Relaxed structures from a DFT study of interstitial O near the interface of amorphous Al2O3 on amorphous InGaZnO4

They can include metastable forms and reference structures, such as a clean host or a free molecule. Learned potentials proposed many of the starting structures, and made any amorphous part.

A periodic cell (Al52Ga20In20O159Zn20, charge +2), relaxed in HSE06:
271
Lattice="11 0 0 0 11 0 0 0 25.6374" pbc="T T T"
O 0.237 9.9 0.212
Ga 8.247 3.703 0.34
O 7.548 9.456 0.272
O 5.527 7.139 0.37
In 2.544 3.939 0.491
Zn 6.896 0.227 0.697
Zn 3.555 0.545 0.697
Ga 5.646 5.311 1.024
O 8.89 5.309 1.038
In 3.498 7.498 1.104
O 1.338 7.704 1.121
In 9.394 9.074 1.081
O 5.949 3.26 1.168
In 10.893 6.113 1.16
O 3.801 5.373 1.305
O 3.09 2.227 1.636
O 9.089 2.654 1.623
Zn 10.991 2.869 1.637
O 3.318 9.801 1.585
O 0.402 0.939 1.721
Zn 1.439 9.669 1.815
O 0.882 4.483 2.186
O 5.775 0.321 2.326
O 9.643 7.507 2.521
O 8.783 10.58 2.479
Ga 5.807 2.139 2.567
O 6.35 5.648 2.791
Zn 8.392 5.801 2.906
Ga 10.355 0.297 3.08
O 4.305 7.716 3.057
Ga 2.857 2.048 3.438
Zn 8.859 2.87 3.532
O 0.388 9.724 3.477
In 4.254 9.901 3.466
O 1.088 6.737 3.706
O 7.159 2.075 3.817
O 4.607 2.711 3.87
Zn 4.994 4.725 3.941
Ga 10.746 7.968 3.947
Ga 1.356 4.896 3.964
O 2.898 0.376 4.129
O 9.282 4.587 4.229
In 7.373 10.942 4.157
O 1.639 3.033 4.339
Zn 2.901 7.139 4.295
In 6.013 7.375 4.301
O 6.012 9.43 4.411
O 10.117 1.47 4.471
O 3.217 5.205 4.565
O 7.885 6.953 5.014
Zn 1.596 10.193 5.016
O 2.982 8.866 5.122
Ga 5.728 2.461 5.491
O 6.176 4.271 5.486
O 8.75 10.098 5.499
Zn 0.159 2.967 5.661
O 10.63 8.139 5.736
O 0.864 4.937 5.889
In 8.252 5.058 5.931
O 6.6 0.94 5.963
O 5.038 6.886 6.12
In 2.807 4.092 6.383
In 9.784 0.558 6.479
O 4.166 2.383 6.582
In 8.658 8.273 6.577
Zn 0.288 6.576 6.712
O 0.831 10.773 6.714
In 3.877 8.354 6.94
O 9.767 2.617 7.023
Zn 2.772 0.982 7.092
O 1.527 2.563 7.163
O 4.168 10.448 7.307
Zn 5.643 5.438 7.35
O 9.392 6.349 7.357
O 1.749 7.742 7.604
O 7.433 4.452 7.748
In 6.376 10.879 7.692
O 7.062 8.879 7.823
Ga 0.835 9.352 7.908
O 4.009 4.548 8.022
O 8.459 0.452 8.149
In 8.102 2.58 8.455
Ga 4.434 2.758 8.543
O 10.143 9.095 8.625
O 6.1 1.926 8.661
In 0.278 3.05 8.776
Zn 8.531 5.55 8.974
O 4.206 8.385 9.043
O 3.335 1.23 9.124
O 5.94 6.161 9.246
Ga 3.89 10.287 9.198
O 1.982 9.82 9.352
O 10.966 1.157 9.581
O 9.454 3.831 9.574
Zn 2.269 7.657 9.569
In 6.303 8.188 9.641
O 5.677 10.459 9.847
O 1.72 3.91 9.979
In 9.383 10.948 9.983
Ga 9.999 7.918 10.096
Zn 1.662 0.557 10.152
O 8.341 7.077 10.202
Ga 4.708 5.329 10.304
O 4.561 3.466 10.365
O 0.51 6.96 10.378
Zn 6.14 1.342 10.585
O 8.1 1.524 10.59
O 3.226 6.459 10.758
Ga 2.909 3.021 11.152
O 9.765 9.367 11.286
In 1.284 5.376 11.548
In 9.241 2.929 11.579
O 2.236 1.423 11.744
Zn 7.531 6.276 11.917
O 5.906 8.516 11.924
O 3.396 9.392 11.906
O 5.455 5.953 11.987
Ga 4.241 7.568 11.964
O 0.001 3.731 12.137
O 5.274 1.322 12.303
O 8.138 4.528 12.366
Zn 5.023 10.405 12.358
O 2.856 4.237 12.504
O 10.221 1.169 12.685
Ga 9.82 8.816 13.043
Ga 1.036 1.29 13.106
O 8.281 7.711 13.187
Zn 4.315 5.02 13.371
O 0.588 8.235 13.43
Ga 2.306 9.114 13.377
O 3.341 7.334 13.531
O 0.723 5.579 13.656
Ga 6.683 8.441 13.733
Ga 5.918 2.154 13.773
O 7.773 2.268 13.808
Al 0.093 3.99 13.866
Al 7.895 4.096 14.047
O 6.28 10.209 14.022
O 1.508 10.747 13.98
O 5.869 3.979 14.167
O 1.02 2.588 14.408
In 9.287 0.974 14.512
O 9.501 9.869 14.491
Al 0.694 6.943 14.672
O 9.584 3.959 14.786
O 7.518 5.548 15.06
O 5.715 7.713 15.208
O 3.081 9.204 15.164
Al 3.713 7.493 15.346
O 5.34 1.432 15.434
O 4.164 5.673 15.387
O 10.193 7.216 15.553
Al 6.262 10.922 15.608
Al 5.84 5.261 15.67
Al 1.888 10.387 15.723
O 2.02 6.738 15.771
O 3.127 3.369 15.999
Al 9.796 8.939 15.97
O 7.922 0.298 16.07
Al 1.497 2.546 16.148
Al 8.644 6.483 16.093
Al 2.566 5.068 16.197
O 2.179 0.962 16.375
O 10.235 1.78 16.354
O 8.169 8.223 16.406
O 0.393 9.63 16.446
O 0.739 4.207 16.454
Al 4.59 2.603 16.59
Al 9.881 3.667 16.611
O 5.717 3.935 16.902
Al 6.435 8.057 16.912
O 5.612 9.842 16.889
O 8.131 2.962 16.983
O 9.018 5.191 17.242
Al 8.659 1.354 17.254
O 6.679 6.223 17.326
O 4.038 7.677 17.339
Al 7.305 4.358 17.609
O 2.671 10.101 17.721
Al 4.189 9.329 17.887
O 2.625 5.238 17.963
O 4.271 1.674 18.081
Al 2.516 0.917 18.235
O 1.519 2.494 18.164
Al 0.942 9.495 18.172
O 6.848 0.983 18.366
O 6.835 10.761 18.352
O 10.261 3.43 18.515
Al 1.145 4.311 18.529
Al 2.857 6.891 18.478
O 1.402 7.86 18.623
O 6.576 8.309 18.71
O 10.219 9.041 18.701
O 9.367 0.811 18.77
O 0.842 0.173 18.903
Al 10.921 1.814 18.889
O 0.102 5.686 18.95
Al 7.176 6.673 19.142
Al 9.446 4.984 19.244
O 7.48 4.621 19.342
Al 10.662 7.366 19.324
O 8.903 6.768 19.361
O 4.465 9.44 19.63
Al 9.447 10.274 19.681
Al 4.77 1.541 19.785
Al 6.235 9.626 19.949
O 3.148 0.773 20.117
O 3.54 6.702 20.12
O 1.865 4.18 20.324
O 6.01 6.269 20.41
O 7.93 9.966 20.425
O 5.83 2.799 20.514
O 0.401 1.878 20.603
O 5.784 0.373 20.66
Al 0.923 0.151 20.793
Al 6.165 4.545 20.802
O 1.824 9.588 20.791
O 9.739 4.644 20.982
Al 3.516 10.121 21.03
Al 2.89 5.392 21.085
O 10.983 7.402 21.062
O 10.306 10.469 21.165
Al 4.917 7.38 21.266
Al 1.298 3.01 21.515
O 6.165 8.703 21.531
O 4.322 4.534 21.713
Al 6.628 1.618 21.781
Al 10.999 5.724 21.841
Al 1.51 8.088 21.802
O 3.539 8.438 22.026
Al 7.602 9.584 22.138
O 8.238 2.341 22.24
O 1.788 6.268 22.151
O 7.137 4.808 22.328
Al 8.825 4.198 22.433
O 2.654 2.418 22.536
O 1.04 0.318 22.581
O 0.468 4.008 22.666
O 3.892 10.934 22.696
O 6.992 0.082 22.94
Al 4.123 3.29 22.934
Al 10.563 10.215 22.925
O 9.027 9.054 23.027
O 5.557 2.251 23.114
O 9.72 5.897 23.118
O 5.058 6.711 23.063
Al 2.484 0.811 23.316
O 0.678 8.78 23.3
Al 6.488 5.816 23.639
Al 4.095 8.097 23.667
Al 5.36 10.952 23.71
Al 9.239 7.432 23.783
Al 8.714 1.743 23.86
O 9.988 0.541 24.179
O 9.306 3.523 24.198
O 7.508 7.189 24.151
Al 0.081 3.929 24.346
O 5.349 9.232 24.255
O 4.061 3.477 24.683
O 2.788 8.03 24.773
O 2.159 0.518 24.976
Al 5.716 2.672 25.02
O 6.545 4.645 25.001
Al 0.986 8.362 25.032
O 5.201 0.843 25.247
O 7.496 1.981 25.153
O 0.968 5.14 25.231
Al 6.531 8.274 25.172
O 0.588 2.566 25.336
O 10.203 7.64 25.256
Al 0.444 0.735 25.495

A periodic cell (Al52Ga20In20O159Zn20, charge +2, net moment 2 μB), relaxed in HSE06:
271
Lattice="11 0 0 0 11 0 0 0 25.6374" pbc="T T T"
O 0.237 9.899 0.205
Ga 8.241 3.697 0.346
O 7.549 9.453 0.273
O 5.527 7.133 0.37
In 2.537 3.943 0.501
Zn 6.905 0.226 0.708
Zn 3.549 0.547 0.703
Ga 5.644 5.308 1.026
O 8.89 5.303 1.038
In 3.498 7.498 1.104
O 1.339 7.705 1.118
In 9.396 9.072 1.079
O 5.955 3.259 1.172
In 10.891 6.112 1.161
O 3.8 5.374 1.313
O 3.089 2.228 1.641
O 9.086 2.649 1.627
Zn 10.988 2.866 1.639
O 3.318 9.8 1.585
O 0.399 0.935 1.718
Zn 1.438 9.671 1.81
O 0.883 4.481 2.184
O 5.78 0.32 2.334
O 9.644 7.505 2.518
O 8.78 10.579 2.475
Ga 5.809 2.138 2.572
O 6.351 5.647 2.791
Zn 8.392 5.798 2.906
Ga 10.352 0.294 3.078
O 4.307 7.716 3.056
Ga 2.858 2.047 3.442
Zn 8.862 2.868 3.537
O 0.387 9.721 3.473
In 4.253 9.899 3.469
O 1.089 6.734 3.702
O 7.16 2.076 3.822
O 4.608 2.711 3.872
Zn 4.994 4.725 3.942
Ga 10.747 7.965 3.945
Ga 1.357 4.895 3.964
O 2.899 0.375 4.132
O 9.287 4.587 4.227
In 7.372 10.941 4.161
O 1.635 3.032 4.335
Zn 2.903 7.136 4.293
In 6.015 7.375 4.301
O 6.011 9.429 4.417
O 10.118 1.466 4.469
O 3.217 5.202 4.566
O 7.887 6.954 5.012
Zn 1.594 10.19 5.013
O 2.982 8.864 5.118
Ga 5.733 2.462 5.492
O 6.179 4.273 5.483
O 8.753 10.097 5.497
Zn 0.161 2.965 5.66
O 10.632 8.137 5.733
O 0.867 4.936 5.89
In 8.255 5.059 5.929
O 6.603 0.941 5.968
O 5.039 6.884 6.118
In 2.809 4.094 6.388
In 9.787 0.555 6.478
O 4.171 2.385 6.582
In 8.661 8.273 6.578
Zn 0.29 6.576 6.712
O 0.833 10.771 6.711
In 3.88 8.355 6.937
O 9.768 2.615 7.018
Zn 2.777 0.981 7.087
O 1.53 2.56 7.158
O 4.17 10.448 7.304
Zn 5.645 5.439 7.351
O 9.393 6.348 7.355
O 1.754 7.742 7.599
O 7.432 4.45 7.744
In 6.379 10.877 7.696
O 7.065 8.876 7.824
Ga 0.839 9.351 7.906
O 4.014 4.548 8.025
O 8.463 0.45 8.149
In 8.1 2.576 8.449
Ga 4.44 2.755 8.543
O 10.145 9.092 8.615
O 6.103 1.921 8.668
In 0.281 3.05 8.77
Zn 8.527 5.549 8.969
O 4.21 8.386 9.039
O 3.339 1.228 9.12
O 5.943 6.16 9.248
Ga 3.895 10.288 9.196
O 1.986 9.818 9.35
O 10.968 1.155 9.569
O 9.453 3.829 9.562
Zn 2.277 7.66 9.565
In 6.303 8.188 9.645
O 5.683 10.457 9.844
O 1.73 3.91 9.964
In 9.386 10.949 9.983
Zn 1.664 0.557 10.145
Ga 10 7.913 10.082
O 8.343 7.072 10.2
Ga 4.712 5.324 10.304
O 4.568 3.46 10.366
O 0.515 6.963 10.366
Zn 6.138 1.337 10.601
O 8.1 1.52 10.593
O 3.232 6.46 10.753
Ga 2.91 3.019 11.145
O 9.762 9.36 11.276
In 1.297 5.382 11.534
In 9.245 2.936 11.56
O 2.245 1.418 11.735
Zn 7.529 6.261 11.912
O 5.909 8.513 11.934
O 3.404 9.385 11.92
O 5.458 5.947 11.986
Ga 4.245 7.559 11.973
O 0.009 3.732 12.105
O 5.285 1.305 12.331
O 8.133 4.512 12.366
Zn 5.034 10.391 12.395
O 2.861 4.239 12.492
O 10.236 1.173 12.658
Ga 9.816 8.788 13.026
Ga 1.05 1.285 13.101
O 8.284 7.687 13.182
Zn 4.322 5.001 13.377
O 0.581 8.224 13.429
Ga 2.298 9.1 13.376
O 3.332 7.31 13.529
O 0.716 5.581 13.634
Ga 6.687 8.419 13.742
Ga 5.91 2.142 13.81
O 7.769 2.253 13.824
Al 0.103 3.985 13.832
O 1.502 10.739 13.978
Al 7.893 4.083 14.051
O 6.316 10.193 14.053
O 5.876 3.973 14.166
In 9.264 0.936 14.45
O 1.061 2.607 14.375
O 9.497 9.856 14.466
Al 0.685 6.929 14.669
O 9.601 3.961 14.762
O 7.532 5.525 15.077
O 5.726 7.61 15.182
O 3.051 9.173 15.161
Al 3.692 7.464 15.346
O 4.144 5.644 15.396
O 5.364 1.425 15.485
O 10.188 7.211 15.557
Al 5.841 5.318 15.681
Al 1.878 10.371 15.722
Al 6.271 10.895 15.659
O 2.004 6.713 15.772
O 3.123 3.345 16.025
Al 9.788 8.937 15.954
O 7.957 0.269 16.119
Al 1.478 2.525 16.132
Al 8.633 6.487 16.101
Al 2.559 5.046 16.206
O 10.325 1.789 16.274
O 2.177 0.949 16.369
O 8.161 8.232 16.379
O 0.372 9.634 16.449
O 0.745 4.203 16.451
Al 4.592 2.605 16.628
Al 9.912 3.691 16.58
O 5.56 9.763 16.804
O 8.179 2.929 16.933
O 5.735 3.945 16.899
Al 6.423 8.097 16.885
Al 8.828 1.349 17.171
O 9.019 5.18 17.236
O 6.693 6.255 17.334
O 4.021 7.654 17.339
Al 7.334 4.323 17.587
O 2.66 10.085 17.717
Al 4.194 9.325 17.847
O 2.618 5.228 17.972
O 4.236 1.689 18.138
Al 2.496 0.902 18.219
O 1.51 2.482 18.17
Al 0.929 9.484 18.175
O 6.734 0.355 18.356
O 10.257 3.412 18.503
Al 1.146 4.299 18.535
Al 2.848 6.885 18.478
O 6.893 1.508 18.626
O 1.383 7.843 18.619
O 9.398 0.799 18.727
O 6.624 8.386 18.693
O 10.205 9.032 18.712
O 0.845 0.164 18.905
Al 10.935 1.814 18.921
O 0.092 5.665 18.963
Al 7.173 6.719 19.109
Al 9.433 4.961 19.248
O 7.484 4.559 19.33
Al 10.651 7.353 19.321
O 8.894 6.748 19.353
O 4.475 9.46 19.602
Al 9.44 10.28 19.68
Al 4.652 1.563 19.869
Al 6.237 9.639 19.96
O 3.539 6.701 20.118
O 3.069 0.753 20.167
O 1.872 4.167 20.327
O 6.018 6.272 20.373
O 7.914 10.034 20.436
O 0.397 1.873 20.625
O 5.755 2.808 20.564
O 5.728 0.383 20.669
Al 0.957 0.144 20.788
Al 6.178 4.548 20.78
O 1.823 9.556 20.788
O 9.733 4.625 20.985
Al 3.516 10.086 21.036
Al 2.883 5.395 21.085
O 10.958 7.39 21.063
O 10.322 10.47 21.154
Al 4.927 7.365 21.266
Al 1.303 3.006 21.526
O 6.179 8.694 21.519
O 4.309 4.562 21.736
Al 6.598 1.616 21.803
Al 10.988 5.714 21.839
Al 1.485 8.076 21.798
O 3.56 8.431 22.02
O 1.776 6.27 22.144
Al 7.605 9.594 22.136
O 8.216 2.337 22.241
O 7.133 4.815 22.316
Al 8.814 4.192 22.435
O 2.666 2.417 22.541
O 1.054 0.303 22.581
O 0.474 4.01 22.67
O 3.893 10.921 22.706
O 6.973 0.08 22.944
Al 10.568 10.217 22.915
Al 4.121 3.311 22.95
O 9.027 9.057 23.021
O 5.548 2.263 23.138
O 9.713 5.892 23.117
O 5.072 6.712 23.061
Al 2.491 0.808 23.319
O 0.67 8.771 23.297
Al 6.494 5.813 23.64
Al 4.099 8.09 23.665
Al 5.352 10.936 23.729
Al 9.242 7.433 23.778
Al 8.71 1.742 23.86
O 9.989 0.542 24.168
O 9.301 3.518 24.191
O 7.513 7.186 24.154
Al 0.075 3.93 24.348
O 5.35 9.221 24.263
O 4.055 3.484 24.7
O 2.788 8.025 24.767
O 2.159 0.524 24.979
Al 5.712 2.668 25.027
O 6.547 4.641 25
Al 0.985 8.359 25.029
O 7.496 1.974 25.157
O 0.964 5.141 25.232
Al 6.535 8.266 25.176
O 5.2 0.837 25.258
O 0.58 2.567 25.337
O 10.203 7.637 25.254
Al 0.442 0.735 25.491
